DFT results

Calculations on Be10 N2 O7 (space group P3m1) with r2SCAN meta-GGA yield an optical dielectric constant calculated with r2SCAN of 3.26.